- TaTiSi2 in Cmmm, +0.8% biaxial strain in the (010) plane: DFT-PBEsol computed band-gap energy 0.00 eV
- ZrTa3Si4 in Pmm2: DFT-PBEsol near-Fermi-level density of states (DOS, window half-width ≈ 0.2 eV) 0.446 states/eV per atom
- cubic tripotassium antimonide: DFT-PBE m_e* 0.11 m₀
- VWN2 in Pmm2, under uniaxial strain of -1.6% in the [001] direction: LAK mean atomic volume 9.5 A^3/atom